Simulation summary

According to DFT (r2SCAN), ordered PbS0.75Te0.25 [R3m] has an E_f of -0.5 eV/atom.